Calculations on As3Cs2K2Mg4Sb (space group I4mm, no. 107) (+1.5% (001) biaxial strain) with mBEEF yield a strain energy per atom of 2.255 meV/atom and an average of the two in-plane principal stresses (tension taken as positive) of 0.785 GPa.
Calculations on Pt4SiSn3Ti4 (space group Amm2, no. 38) with PBEsol (remark: doubtful) yield a static relative permittivity of 25.2.
With TASK, we obtain for Cs2NaInBr4 (space group P2/m) a directionally averaged hole effective mass (harmonic mean) of 1.353 m₀.
Calculations on Sr2CdIn3 (space group Cm) with PBEsol yield a bulk modulus of 40 GPa.
With LDA, we obtain for KRb3Pd2H4 (space group Amm2) (remark: doubtful: it includes the strain energy of another functional's geometry) an E_form of -0.28 eV atom⁻¹.
With rSCAN, we obtain for Zr5TiO6 (space group P-6) a mean density of states in a window of roughly ±0.4 eV centred on EF of 0.087 states/eV per atom.
Calculations on iron disilicide (FeSi2) (space group Fmmm, no. 69) with PBEsol yield a ρ of 5.158 g cm⁻³, an average nearest-neighbor distance of 2.383 angstrom, a lattice parameter a of 4.693 angstrom, a lattice parameter b of 7.837 angstrom, a unit-cell parameter c of 7.843 angstrom and a mean Si-site bond distance (CN = 15) of 2.740 angstrom. Experiment gives FeSi2 (β, orthorhombic, Cmce) a density of 4.93 g/cm³ (X-ray).
With PBEsol, we obtain for Cd5STe5Zn (space group P3m1, no. 156) a bulk modulus of 44 GPa.
Calculations on C2Hf2In2Ti3V (space group Fmmm, no. 69) with HSE06 yield an E_form of -0.53 eV atom⁻¹.
Calculations on zinc diphosphide (ZnP2) (space group P6_3/mmc, no. 194) (in the HgP2 lattice) with LDA yield a lowest zone-center optical phonon frequency (negative if imaginary) of -48.92 cm⁻¹.
With MACE-MPA-0 (machine-learned potential), we obtain for InGa2P2Sb (space group Cm) a bulk modulus of 56 GPa.
Calculations on NaK2I3 (space group P-3m1) with HSE06 yield a calculated Eg of 4.79 eV.
With rev-vdW-DF2, we obtain for elemental nitrogen (N) (space group C2/c, no. 15) (under uniaxial strain of +1% in the [001] direction) a strain energy per atom of -0.066 meV/atom and an axial stress under uniaxial loading (tensile positive) of 0.049 GPa.
Calculations on BaNi3Ga2 (space group P6/mmm) with PBEsol yield an E_form of -0.34 eV atom⁻¹.
With r2SCAN+SOC, we obtain for Mo5TaTi2 (space group I4/mmm, no. 139) a volume per atom of 15.9 Å^3/atom.
With PET-MAD-S 1.6 (machine-learned potential), we obtain for At2Cs2I2Pb (space group I4/mmm, no. 139) (under an applied pressure of 1.5 GPa) a volume per atom of 50.6 Å^3/atom.
Calculations on NiPdAu2Sn8 (space group I4/mmm) with HSE06 yield a mean density of states in a window of roughly ±0.4 eV centred on EF of 0.365 states/eV per atom.
Calculations on Cs4Si2AsP3 (space group Cm) with HSE06 yield a volume per atom of 34.3 Å^3/atom.
Calculations on chalcopyrite As2BeGe with r2SCAN yield an elastic tensor component C33 of 136.9 GPa, an elastic tensor component C44 of 70.19 GPa, a Poisson's ratio from the Hill-averaged bulk and shear moduli of 0.199, a polycrystalline longitudinal sound velocity of 5.647 km s⁻¹, a polycrystalline shear wave velocity of 3.460 km s⁻¹ and a θD from elastic constants of 420.2 K.
With r2SCAN, we obtain for Nb3TiCN3 (space group P4mm) a volume per atom of 10.6 Å^3/atom.
Calculations on HgLa2Pt2 (space group Immm, no. 71) with PBEsol yield an E_form of -0.91 eV atom⁻¹.
With r2SCAN, we obtain for dibismuth tetroxide (BiO2) (space group C2/c, no. 15) a mean Bi–neighbor distance (4 nearest neighbors) of 2.169 angstrom.
Calculations on CdF6LaRb (space group P312, no. 149) with HSE06 yield a calculated Eg of 7.13 eV.
Calculations on CLu2 (space group P-3m1, no. 164) with PET-OMat-S (machine-learned potential) yield a volume per atom of 21.0 Å^3/atom.
Calculations on CaCoOS (space group Cmc2_1, no. 36) (sheared by +4.5% between the [010] and [100] axes) with PBEsol+U yield a magnetization M of 0.00 Bohr magnetons per atom.
Calculations on GaNbF6 (space group Fm-3m) with vdW-DF yield an E_form of -3.06 eV atom⁻¹.
Calculations on CuGaLaPd (space group R3m, no. 160) with HSE06 yield an E_form of -0.67 eV atom⁻¹.
With evGW@r2SCAN, we obtain for Cl4O2Rb2Ru (space group I4/mmm, no. 139) a calculated Eg of 5.18 eV.
With PBEsol, we obtain for 1T-tantalum(IV) selenide (uniaxial [1-100] strain of +2%, laterally clamped) a mean density of states in a window of roughly ±0.2 eV centred on EF of 0.560 states/eV per atom and an avg. Fermi velocity vF of 4.909 10⁵ m/s.
Calculations on cubic spinel Zn2GeO4 (space group Fd-3m) with PBEsol yield an E_form of -1.59 eV atom⁻¹.
Calculations on Mg6ZnGa (space group I4/mmm) with PBEsol (remark: without LO-TO splitting) yield an ω_max(Γ) of 249 cm⁻¹.
Calculations on FePt5 (space group Cmmm, no. 65) with AM05 yield an E_form of -0.14 eV atom⁻¹.